r2SCAN+rVV10 predicts that stannite Cu2ZnGeTe4 has an elastic shear modulus of 26 GPa and an elastic modulus of 68 GPa. DFT-r2SCAN gives the (21-31) surface of LaFe3Pt2 (P6/mmm) an E_vac − E_F of 3.8 eV.